At the transition-state theory on ωB97M-V//r²SCAN+rVV10 level, tricarbonyl(2,3-dimethylbutadiene)ruthenium adsorbed on a full inhibitor layer of trimethoxy(propyl)silane (bound by Si(nPr)(OMe)3 + H* → SiC5H13O2* + CH4O; 2.8 per nm²) on amorphous SiO2 with 4.1 OH per nm² (1.45 nm² cell, gas at 10 Pa) (remark: not checked against measurements; one patch of a glass that a learned potential made; the slab has a lower form; with estimated vibrations) shows a log10(θ) at adsorption-desorption equilibrium for the intact molecule, 250 °C, reactions ignored of -9.0.